| Compound | Symmetry | Case | lab value | Method | Remark | Result |
|---|---|---|---|---|---|---|
| Pb4HgSe5 | I4/mmm | - | - | GFN1-xTB (tight binding) | - | volume per atom 25.5 A^3/atom |
| intermetallic YLiGa | #12 | - | - | DFT (r2SCAN) | doubtful: two programs disagree under PBEsol | volume per atom 20.7 A^3/atom |
| Bi<sub>2</sub>GaSbTe<sub>6</sub> | #6 | Pm-ordered, unlike-pair fraction 50% | - | rVV10 | - | volume per atom 34.1 A^3/atom |
| CdIrNiGa | F-43m | - | - | DFT (PBEsol) | - | calculated band gap 0.00 eV |
| intermetallic Au<sub>2</sub>AgSn | #160 | - | - | rev-vdW-DF2 | - | electronic density of states near the Fermi level (within about 0.2 eV) 0.308 states/eV per atom |
| chromium zirconium selenide Cr<sub>4</sub>ZrSe<sub>8</sub> | #164 | - | - | DFT (PBEsol) | - | electronic density of states near the Fermi level (within about 0.4 eV) 0.428 states/eV per atom; spin polarization near E<sub>F</sub> 52.20 %; maximum spin magnetic moment on a single atom 2.739 μ_B |
| intermetallic Pt<sub>3</sub>Ir<sub>2</sub>Co<sub>5</sub> | #156 | - | - | DFT (r2SCAN) | - | net magnetic moment μ 1.18 Bohr magnetons per atom |
| praseodymium zinc silicide Pr<sub>2</sub>ZnSi | #123 | - | - | SevenNet-0 (machine-learned potential) | without LO-TO splitting | highest optical phonon frequency at Γ 168 1/cm |
| lanthanum antimonide LaSb<sub>2</sub> | #129 | - | LaSb2 (Cmce): band gap 0 eV (a metal, no gap) | rVV10 | - | calculated band gap 0.00 eV |
| calcium indium bromide CaInBr<sub>6</sub> | #225 | - | - | DFT (r2SCAN) | - | D<sub>calc</sub> 3.116 g cm⁻³; average distance from each atom to its closest neighbor 2.689 Å; a-axis length 11.06 Å; mean Br-site bond distance (CN = 2) 2.764 Å |
| C18H16Cl2N4O2Se2 | P-1 | - | - | rVV10 | - | lowest optical phonon frequency at Γ (imaginary shown as negative) 52.77 1/cm |
| BaBiNaO<sub>6</sub>Ti | #216 | biaxially strained by +1% in the (001) plane, cell otherwise fixed | - | evGW0@r2SCAN | - | calculated band gap 2.54 eV |
| CoCuAl2 | I4/mmm | - | - | PBEsol+DMFT | - | maximum PM-phase persistent d-shell moment 0.223 μ_B; max. instantaneous d moment 1.324 μ_B; QP mass enhancement 1.365 |
| intermetallic Cu<sub>2</sub>Al<sub>3</sub> | #139 | - | - | PET-OMat-S (machine-learned potential) | - | volume per atom 14.1 A^3/atom |
| rock-salt TeY | - | - | - | DFT-LDA | without LO-TO splitting | highest optical phonon frequency at Γ 185 1/cm |
| gallium aluminum arsenide GaAl<sub>4</sub>As<sub>5</sub> | #119 | +2% axial strain along [110] at fixed cross-section | - | hybrid DFT (HSE06) | doubtful | effective mass of electrons 0.32 m0 |